DFT results

| formula | space group | case | method | remark | result |
|---|---|---|---|---|---|
| neighbouring Sn_B + V_N pair in unsupported monolayer h-BN | - | - | dielectric-dependent range-separated hybrid r2SCAN | - | equilibrium charge state at midgap 0.00 e; maximum stable defect charge q$_{max}$ 1 e; lower limit of the stable charge-state range -1 e |
| In-Ga-Zn oxide (amorphous, 3:1:1 metal atomic ratio) | - | In atom (bonded to 6 O; 3.12 Å from the defect) at interstitial H (charge +1; as a hydroxyl; nearest metals In at 2.5 Å, Zn at 2.6 Å, In at 2.8 Å, In at 2.8 Å and Zn at 2.8 Å) | LAK on r2SCAN geometries | such values missed their lab check, which had only other elements; a learned potential made the glass; includes a lasting rearrangement of the glass | C_Q(¹¹⁵In) -115 MHz |
| In-Zn-O in the amorphous phase (In:Zn at. ratio 2:1) | - | In atom (bonded to 6 O; 2.74 Å from the defect) at an O vacancy holding two H (charge +2; as one H on metal and a hydroxyl; the missing O was bonded to 2 In and 2 Zn; nearest metals In at 2.0 Å, Zn at 2.1 Å, In at 2.7 Å, Zn at 3.3 Å and Zn at 3.4 Å) | r2SCAN | not checked against measurements; a learned potential made the glass; without the cell's charged background, about 0.2 eV higher per unit of positive charge; with the core hole its sign may differ | In 1s binding energy shift without final-state effects, relative to the In average in the defect-free film -0.17 eV; initial-state chemical shift of the In 1s XPS binding energy from the same atom's defect-free value 0.15 eV |
| the gas-phase dissociation SF6⁺ (in loosely held pieces) → SF5⁺ + F | - | - | ωB97M-V//ωB97X-D3(BJ) | not checked against measurements | dissociation energy at 0 K 0.08 eV |
| one Re atom on free-standing monolayer 1T-HfS2 with two S vacancies, one in each face and as close as they can be | - | - | RPBE on r2SCAN+rVV10 geometries | not checked against measurements; leaving the opening costs more | ΔE‡ for passage through the sheet, relative to the landing site 1.23 eV |
| process WSCl(g) + e⁻ → WS(g) + Cl⁺(g) + 2e⁻ | - | - | B2GP-PLYP-D3(BJ)//ωB97X-D3(BJ) | not checked against measurements; a ground state's spin is unsure; spin-contaminated | thermochemical threshold at 0 K 17.57 eV |
| 6-cation-layer brookite TiO$_2$(001) slab in vacuum | - | orientation given for a 9.2 × 5.4 × 5.1 Å bulk cell, each surface carrying 2 adsorbed HCl per 50 Å² | one-shot HSE06 on r2SCAN+rVV10 orbitals and geometries | not checked against measurements; sensitive to the arrangement of H; the k-mesh can miss a band edge | average ionization potential of the two surfaces 8.83 eV |
| Ir$_3$V | Pm$\bar{3}$m, cubic | - | r2SCAN | not checked against measurements | areal ballistic conductance for transport normal to the (001) plane 0.714 ×10¹⁵ S/m²; areal ballistic conductance for transport normal to the (110) plane 0.689 ×10¹⁵ S/m²; areal ballistic conductance for transport normal to the (111) plane 0.704 ×10¹⁵ S/m²; orientation-averaged ballistic conductance per unit area 0.699 ×10¹⁵ S/m² |
| Ni(dmap) adsorbed on Ni/Si-terminated NiSi(111) | - | dmap: 1-dimethylamino-2-propoxide | optB88-vdW//rev-vdW-DF2 | the same calculation in rev-vdW-DF2 missed its lab check | formation energy w.r.t. Ni(s) + CH$_4$(g) + H$_2$O(g) + NH$_3$(g) + H$_2$(g) 1.40 eV |
| aqueous cleavage of the B-O bond of [B(OH)F2-OSiH3]⁻ (a cluster model of borosilicate glass) by F⁻ | - | 3 extra explicit H2O, [etchant] = 1 M, dissociative mechanism | DLPNO-CCSD(T)/CBS//B3LYP-D4 plus ωB97M-V/SMD solvation | this method missed its lab check; continuum solvation is poor at so high a charge | free energy of activation ΔG$_{act}$ (25 °C, max. rise from reactants or any prior minimum) 133.8 kJ/mol; per-bond log10 TST rate (rate in s⁻¹) for 1 M etchant at T = 25 °C -10.6 |
| SiH overlayer on CoSi(100) with both Co and Si exposed | - | A = 1.17 nm² | RPBE//rev-vdW-DF2 | not checked against measurements; the surface itself rearranges | mean formation energy per adsorbate at 13.7 per nm², against SiH$_4$(g) and H$_2$(g) -0.06 eV; mean formation energy per adsorbate at 14.5 per nm², against SiH$_4$(g) and H$_2$(g) 0.01 eV |
| reaction CF$_3$COOH(g) + e⁻ → CF$_3$(g) + HOCO⁺(g) + 2e⁻ | - | parent molecule: trifluoroacetic acid | CCSD(T)//ωB97X-D3(BJ) | - | thermochemical threshold at 0 K 11.90 eV |
| gas-phase ligand-exchange reaction ScBr$_3$ + Al(CH$_3$)$_3$ → Sc(CH$_3$)Br$_2$ + Al(CH$_3$)$_2$Br | - | - | ωB97M-V//ωB97X-D3(BJ) | not checked against measurements | ΔH of reaction at 298 K 40.8 kJ/mol; Gibbs free energy of reaction at 100 °C and 1 bar 30.5 kJ/mol; Gibbs free energy of reaction at 200 °C and 1 bar 27.4 kJ/mol; Gibbs free energy of reaction at 300 °C and 1 bar 24.3 kJ/mol; Gibbs free energy of reaction at 400 °C and 1 bar 21.2 kJ/mol |
| elementary step CCHCHCHCCC* → CCHCHCHC* + C2* on CoAl(110) with mixed Al/Co termination | - | - | harmonic transition-state theory on RPBE//rev-vdW-DF2 | - | log₁₀ of the forward rate constant k$_f$ (s⁻¹) at 200 °C 9.4; log₁₀ of the forward rate constant k$_f$ (s⁻¹) at 300 °C 10.0; log₁₀ of the forward rate constant k$_f$ (s⁻¹) at 400 °C 10.5 |
| rock-salt LaTe | - | r2SCAN-optimized geometry | LAK | without dispersion, so weakly bound layers or chains may lie too far apart | areal ballistic conductance for transport normal to the (001) plane 0.503 ×10¹⁵ S/m²; areal ballistic conductance for transport normal to the (110) plane 0.542 ×10¹⁵ S/m²; areal ballistic conductance for transport normal to the (111) plane 0.557 ×10¹⁵ S/m² |
| amorphous SiO$_2$ surface bearing 4.1 OH groups per nm² | - | reaction Mo(CO)6 → Mo(CO)5* + CO at a full inhibitor layer of pivalic acid (bound by tBuCOOH + OH* → C5H9O2* + H2O; 2.8 per nm²), less one molecule per cell,, supercell area of 1.45 nm² | ωB97M-V//r2SCAN+rVV10 | not checked against measurements; one patch of a glass that a learned potential made; the slab has a lower form | E$_{TS}$ relative to the separated reactants 0.59 eV; E$_a$ from the adsorbed state 1.31 eV; transition-state destabilization by the inhibitor (positive if raised), inhibited minus uninhibited surface at their respective best sites 0.37 eV; reaction energy with the products still adsorbed, referenced to the separated reactants 0.16 eV; energy of the separated products relative to the separated reactants 0.43 eV |
| In-Ga-Zn oxide (amorphous, 10:1:1 metal atomic ratio) | - | O atom (bonded to 3 In and 1 Ga; 3.21 Å from the defect) at interstitial H (charge +1; as a hydroxyl; nearest metals In at 2.6 Å, In at 2.7 Å, In at 2.7 Å, Ga at 2.9 Å and In at 3.0 Å) | r2SCAN | such values missed their lab check; a learned potential made the glass | C_Q(¹⁷O) -2.33 MHz; EFG tensor asymmetry 0.20 |
| removal of one neutral chlorine atom from ZrCl$_2$(NH$_2$)⁺ in vacuum to leave ZrCl(NH$_2$)⁺ | - | - | ωB97M-V//ωB97X-D3(BJ) | not checked against measurements | dissociation energy at 0 K 4.81 eV |
| O vacancy with added S near the amorphous Al$_2$O$_3$/amorphous InGaZnO$_4$ interface | - | 1.2 angstroms inside the Al$_2$O$_3$ (amorphous) from interface 1 | HISS | one site in one model; includes a wider rearrangement of the stack; a lower structure may be missing; not checked against measurements | passivation reaction energy (negative if exothermic) exchanging atoms with orthorhombic S8 (Fermi level at mid-gap of amorphous InGaZnO4) 2.29 eV; passivation energy by reaction with H$_2$S and release of H$_2$, negative if exothermic, Fermi level at midgap of amorphous InGaZnO$_4$ 2.78 eV |
| the gas-phase reaction AlMe2(OiPr) + NH3 → AlMe2(NH2) + iPrOH | - | - | CCSD(T)//PBE0-D3(BJ) | not checked against measurements; the saddle lies below the separated products; the reactants first form a complex; the barrier from the reactants' complex may be much higher | apparent enthalpy barrier of the single step at 298 K, relative to infinitely separated reactants -24.5 kJ/mol |
| amorphous InGaZnO4 of low density (4.75 g/cm³) | - | O atom (bonded to 1 In and 2 Zn at 1.88 to 2.14 Å), defect-free, quenched sample 1 | HSE06 on r2SCAN geometries | such values missed their lab check; a learned potential made the glass; the sign means little, as η is near 1 | C_Q(¹⁷O) -3.43 MHz |
| surface reaction SiH$_2$F_ads → SiH$_2$_ads + F_ads on single-crystal W(110) | - | - | rev-vdW-DF2 | this method missed its lab check | activation energy (E$_a$) relative to the adsorbed reactant state 0.71 eV |
| amorphous silicon oxycarbide with 9% C and no H (modelled as Si42C10O64) | - | one Kr atom, at one cell's bottleneck, in a ring of 6 Si, 1 C and 5 O atoms, centred 1.8 Å from the nearest atom of the undisturbed glass, closest contact Kr to O 2.51 Å | r2SCAN on r2SCAN+rVV10 geometries | not checked against measurements; the glass is a bond-switching model | E$_a$ for permeation (highest transition state on the easiest route through the glass vs. the free gas) 4.46 eV; diffusion activation energy E$_D$ (maximum along the most favourable pathway through the glass, measured from the most stable site) 4.56 eV |
| gaseous GeMe3(OtBu) | - | name: (tert-butoxy)trimethylgermane | ωB97M-V//ωB97X-D3(BJ) | - | O 2p contribution to the orbital from which the electron is removed in vertical ionisation 61 %; C 2p contribution to the orbital from which the electron is removed in vertical ionisation 30 %; RMS radius of the orbital vacated by vertical ionization 1.8 Å |
| gas-phase ion-pair production with cation rearrangement (e⁻ + AlCl2(NSi2H6) → AlCl(NSi2H6)⁺ + Cl⁻ + e⁻) | - | - | ωB97M-V//ωB97X-D3(BJ) | not checked against measurements | thermochemical threshold at 0 K 8.27 eV |
| monoclinic ZrO$_2$ | P2$_1$/c, monoclinic | substitutional titanium impurity at the zirconium site, charge +2, spin 1, about C1 symmetry, nucleus: Ti with 7 O at 1.89 to 2.17 Å, part of the defect, 2.11 Å from the atom with the most spin | HSE06 | a lower, rearranged state exists | ∫(ρ↑ − ρ↓) dV over the atom's Voronoi cell -0.060 electrons; s-orbital spin population in the atom's PAW sphere -0.003 electrons; N$_p$↑ − N$_p$↓ in the atom's PAW sphere -0.005 electrons; d-orbital spin population in the atom's PAW sphere -0.058 electrons |
| rutile-type TiO$_2$ with 1 Al on the Ti sublattice and 1 F on the O sublattice per 8-formula-unit cell | - | energetically most favorable arrangement found, (110) epilayer strained to match RuO$_2$, Cm space group, axes of the rutile parent cell with a ≤ b, single-domain fixed-cell response at 0 K | r2SCAN+rVV10 with PBEsol's Born charges and ε∞ | this method missed its lab check; the cell is polar, so this may be a frozen ferroelectric's response; undoped rutile TiO2 comes out much too soft | ⟨ε$_s$⟩ 117; through-thickness static relative permittivity 138; static dielectric constant along a 105; static relative permittivity along the b axis 105; static relative permittivity along the c axis 141 |
| amorphous Al2O3 with 7.2 OH per nm² | - | WF6 adsorbed on a full inhibitor layer of acetic acid (bound by AcOH + OH* → C2H3O2* + H2O; 5.4 per nm²), less one molecule per cell,, 1.11 nm² cell | transition-state theory on HSE06-D3(BJ)//r2SCAN+rVV10 | not checked against measurements; one patch of a glass that a learned potential made; the reference layer relaxed to a lower form; the slab has a lower form; with estimated vibrations | Arrhenius desorption activation energy of the intact molecule at 400 °C 0.44 eV; lg(k$_{des}$/s⁻¹), molecular desorption, T = 250 °C 11.2; lg(k$_{des}$/s⁻¹), molecular desorption, T = 400 °C 12.2; lg(k$_{des}$/s⁻¹), molecular desorption, T = 550 °C 12.8 |
| clean (111) facet of Cu | - | reaction C2H3O2* + NH3 → AcOH + NH2* at a full inhibitor layer of acetic acid (bound by AcOH → C2H3O2* + ½ H2; 6.7 per nm²), supercell area of 1.48 nm² | rev-vdW-DF2//r2SCAN+rVV10 | r2SCAN+rVV10 missed its lab check on layers' densities and losses; includes a rearrangement of the surface; other bonds change too | E$_a$ from the adsorbed state 0.72 eV |
| O-adsorbed TiN(100) (θ = 1.4 O/nm², initially adsorbate-free surface) | - | removal of one surface atom as TiO(g), cell area 0.71 nm² | r2SCAN+rVV10 | not checked against measurements; a rebuilt layer, which a real surface needn't reach; an upper bound | minimum removal energy over the sites sampled, any ligands coming from the surface 7.24 eV |
| the gas-phase dissociative ionization e⁻ + MoOCl(NEt2) → MoOCl⁺ + NEt2 + 2 e⁻ | - | - | B2GP-PLYP-D3(BJ)//ωB97X-D3(BJ) | not checked against measurements; a ground state's spin is unsure | thermochemical threshold at 0 K 11.74 eV |
| CH$_4$(ads) → CH$_3$(ads) + H(ads) on Mo(110) with a preadsorbed CH$_3$ density of 7.1 nm⁻² | - | A = 1.12 nm² | optB88-vdW//rev-vdW-DF2 | the same calculation in rev-vdW-DF2 missed its lab check on clean surfaces' barriers; the layer rearranges into a higher form than its reference, and a lower one may exist | activation energy (E$_a$) relative to the adsorbed reactant state 1.17 eV; reverse E$_a$ relative to isolated adsorbed products 1.05 eV; E$_{TS}$ relative to the gas-phase reactant 1.09 eV; transition-state energy relative to that on the clean surface, both referenced to the gas phase 0.45 eV |